First-principles data

Within CHGNet 0.3.0 (machine-learned potential), rocksalt lanthanum mononitride is found to have a shear modulus (Hill average) of 35.56 GPa, a Young's modulus (Hill average) of 98.69 GPa, an elastic constant C11 of 173.6 GPa, an elastic constant C12 of 132.5 GPa, an elastic constant C44 of 51.32 GPa and a Poisson's ratio (Hill average) of 0.388.
NaSbSeTe [R3m, no. 160] was studied in PET-OMAD-S (machine-learned potential), where its shear modulus (Hill average) equals 16.32 GPa, its Young's modulus (Hill average) equals 41.72 GPa, its elastic constant C11 equals 59.74 GPa, its elastic constant C12 equals 19.73 GPa, its elastic constant C13 equals 21.07 GPa and its elastic constant C33 equals 42.68 GPa.
Within DFT (r2SCAN), Mg4La4CdHg3In4 [P-43m] (on the lattice of Mg4La4Zn3CdIn4) (remark: doubtful: differences from other cells or methods may come from unequal k-meshes, smearings or other settings) is found to have a shear modulus (Hill average) of 16.45 GPa, a Young's modulus (Hill average) of 45.52 GPa, an elastic constant C11 of 81.60 GPa, an elastic constant C12 of 57.06 GPa and an elastic constant C44 of 20.02 GPa.
Within EAM (force field), FeCoNi2 [Pmm2] is found to have a shear modulus (Hill average) of 63.44 GPa, a Young's modulus (Hill average) of 168.0 GPa, a Poisson's ratio (Hill average) of 0.324, a longitudinal speed of sound in a polycrystal of 5.314 km/s, a transverse speed of sound in a polycrystal of 2.710 km/s and an elastic Debye temperature of 404.6 K.
KInMo<sub>2</sub>O<sub>8</sub> [P-3m1, no. 164] was studied in PET-MAD-S 1.6 (machine-learned potential), where its shear modulus (Hill average) equals 16.48 GPa, its Young's modulus (Hill average) equals 43.16 GPa, its elastic constant C11 equals 84.64 GPa, its elastic constant C12 equals 40.55 GPa, its elastic constant C13 equals 19.07 GPa and its elastic constant C33 equals 42.92 GPa.
InGa4P3Sb2 [Imm2] was studied in MACE-MPA-0 (machine-learned potential), where its shear modulus (Hill average) equals 29.25 GPa, its Young's modulus (Hill average) equals 75.69 GPa, its Poisson's ratio (Hill average) equals 0.294, its Vickers hardness (empirical estimate) equals 4.417 GPa, its longitudinal speed of sound in a polycrystal equals 4.568 km/s and its transverse speed of sound in a polycrystal equals 2.468 km/s.
Ga<sub>3</sub>AlP<sub>3</sub>As [Pmm2, no. 25] was studied in GFN1-xTB (tight binding), where its shear modulus (Hill average) equals 35.80 GPa, its Young's modulus (Hill average) equals 91.00 GPa, its Poisson's ratio (Hill average) equals 0.271, its Vickers hardness (empirical estimate) equals 5.406 GPa, its longitudinal speed of sound in a polycrystal equals 5.520 km/s and its transverse speed of sound in a polycrystal equals 3.094 km/s.
Within PET-MAD-S 1.6 (machine-learned potential), Zr<sub>3</sub>Ir<sub>2</sub>RhAl<sub>3</sub> [P-62m, no. 189] is found to have a shear modulus (Hill average) of 49.52 GPa, a Young's modulus (Hill average) of 133.8 GPa, an elastic constant C11 of 244.8 GPa, an elastic constant C12 of 92.57 GPa, an elastic constant C13 of 145.2 GPa and an elastic constant C33 of 143.8 GPa.
Within MACE-MPA-0 (machine-learned potential), Y<sub>3</sub>ScO<sub>6</sub> [R-3, no. 148] is found to have a shear modulus (Hill average) of 63.37 GPa, a Young's modulus (Hill average) of 165.2 GPa, an elastic constant C11 of 239.1 GPa, an elastic constant C12 of 86.65 GPa, an elastic constant C13 of 106.1 GPa and an elastic constant C33 of 187.5 GPa.
Within SevenNet-l3i5 (machine-learned potential), LuIrAl [P-62m, no. 189] (remark: doubtful: it relaxed to a cell whose proportions differ from the given one's by over 8%) is found to have a shear modulus (Hill average) of 22.06 GPa, a Young's modulus (Hill average) of 62.89 GPa, an elastic constant C11 of 161.0 GPa, an elastic constant C12 of 122.8 GPa, an elastic constant C13 of 130.2 GPa and an elastic constant C33 of 177.9 GPa.
YAuOS [Cmme] was studied in SevenNet-l3i5 (machine-learned potential), where its shear modulus (Hill average) equals 33.82 GPa, its Young's modulus (Hill average) equals 90.71 GPa, its Poisson's ratio (Hill average) equals 0.341, its longitudinal speed of sound in a polycrystal equals 4.258 km/s, its transverse speed of sound in a polycrystal equals 2.090 km/s and its elastic Debye temperature equals 267.1 K.
Within DFT-PBEsol, BaLuTe2F [P4/mmm] is found to have a shear modulus (Hill average) of 29.91 GPa, a Young's modulus (Hill average) of 75.41 GPa, an elastic constant C11 of 111.8 GPa, an elastic constant C12 of 25.55 GPa and an elastic constant C13 of 13.79 GPa.
Within EAM (force field), Fe8PtNi [P3m1] is found to have a shear modulus (Hill average) of 32.88 GPa, a Young's modulus (Hill average) of 90.36 GPa, an elastic constant C11 of 168.2 GPa, an elastic constant C12 of 130.6 GPa, an elastic constant C13 of 64.83 GPa and an elastic constant C33 of 220.7 GPa.
Within PET-MAD-S 1.6 (machine-learned potential), In<sub>4</sub>GaSb<sub>5</sub> [R-3m, no. 166] is found to have a shear modulus (Hill average) of 24.84 GPa, a Young's modulus (Hill average) of 64.24 GPa, an elastic constant C11 of 82.95 GPa, an elastic constant C12 of 30.62 GPa, an elastic constant C13 of 41.68 GPa and an elastic constant C33 of 71.42 GPa.
Ti<sub>3</sub>Fe<sub>2</sub>Pd [P4/mmm, no. 123] was studied in EAM (force field), where its shear modulus (Hill average) equals 38.72 GPa, its Young's modulus (Hill average) equals 106.1 GPa, its elastic constant C11 equals 165.4 GPa, its elastic constant C12 equals 116.7 GPa, its elastic constant C13 equals 131.8 GPa and its elastic constant C33 equals 140.2 GPa.
Y<sub>4</sub>Li<sub>4</sub>Se<sub>3</sub>STe<sub>4</sub> [Pm, no. 6] was studied in PET-MAD-S 1.6 (machine-learned potential), where its shear modulus (Hill average) equals 16.57 GPa, its Young's modulus (Hill average) equals 44.58 GPa, its Poisson's ratio (Hill average) equals 0.345, its longitudinal speed of sound in a polycrystal equals 3.911 km/s, its transverse speed of sound in a polycrystal equals 1.900 km/s and its elastic Debye temperature equals 213.8 K.
CdZn<sub>3</sub>SSe<sub>3</sub> [Cm, no. 8] was studied in Stillinger-Weber (force field), where its shear modulus (Hill average) equals 32.59 GPa, its Young's modulus (Hill average) equals 84.50 GPa, its Poisson's ratio (Hill average) equals 0.296, its longitudinal speed of sound in a polycrystal equals 4.672 km/s, its transverse speed of sound in a polycrystal equals 2.514 km/s and its elastic Debye temperature equals 292.8 K.
Within PET-OMAD-S (machine-learned potential), LuLiSn<sub>2</sub> [P4/nmm, no. 129] (at the lattice parameters of LuZnSn<sub>2</sub>) is found to have a shear modulus (Hill average) of 28.14 GPa, a Young's modulus (Hill average) of 72.56 GPa, an elastic constant C11 of 92.22 GPa, an elastic constant C12 of 63.92 GPa, an elastic constant C13 of 38.21 GPa and an elastic constant C33 of 68.48 GPa.
La2Rh2PdSi3 [Amm2] was studied in PET-MAD-S 1.6 (machine-learned potential), where its shear modulus (Hill average) equals 51.22 GPa, its Young's modulus (Hill average) equals 132.7 GPa, its Poisson's ratio (Hill average) equals 0.295, its longitudinal speed of sound in a polycrystal equals 4.899 km/s, its transverse speed of sound in a polycrystal equals 2.642 km/s and its elastic Debye temperature equals 328.6 K.
Within PET-OMAD-S (machine-learned potential), ZnWSe4 [Cc] is found to have a shear modulus (Hill average) of 15.29 GPa, a Young's modulus (Hill average) of 39.47 GPa, a highest zone-centre vibration of the computed cell of 292.6 cm⁻¹, an energy relative to the P2/c order of -16.65 meV/atom, a Poisson's ratio (Hill average) of 0.290 and a longitudinal speed of sound in a polycrystal of 2.714 km/s.
Au<sub>2</sub>InGaTe<sub>4</sub> [I-42m, no. 121] was studied in DFT (r2SCAN), where its shear modulus (Hill average) equals 16.95 GPa, its Young's modulus (Hill average) equals 45.76 GPa, its elastic constant C11 equals 63.77 GPa, its elastic constant C12 equals 42.99 GPa, its elastic constant C13 equals 44.54 GPa and its elastic constant C33 equals 66.18 GPa.
Hf2Zr2S7Se [P3m1] was studied in MACE-MPA-0+D3(BJ) (machine-learned potential), where its shear modulus (Hill average) equals 23.99 GPa, its Young's modulus (Hill average) equals 60.68 GPa, its elastic constant C11 equals 147.6 GPa, its elastic constant C12 equals 30.13 GPa, its elastic constant C13 equals 12.00 GPa and its elastic constant C33 equals 46.88 GPa.
Ag<sub>3</sub>InAl<sub>2</sub>Se<sub>6</sub> [I-4, no. 82] was studied in PET-MAD-S 1.6 (machine-learned potential), where its shear modulus (Hill average) equals 16.17 GPa, its Young's modulus (Hill average) equals 43.98 GPa, its elastic constant C11 equals 67.72 GPa, its elastic constant C12 equals 46.18 GPa, its elastic constant C13 equals 45.45 GPa and its elastic constant C33 equals 61.81 GPa.
Within MACE-MPA-0 (machine-learned potential), Mg<sub>2</sub>YIn<sub>3</sub> [Cmmm, no. 65] is found to have a shear modulus (Hill average) of 26.91 GPa, a Young's modulus (Hill average) of 68.26 GPa, a Poisson's ratio (Hill average) of 0.268, a longitudinal speed of sound in a polycrystal of 3.917 km/s, a transverse speed of sound in a polycrystal of 2.204 km/s and an elastic Debye temperature of 252.8 K.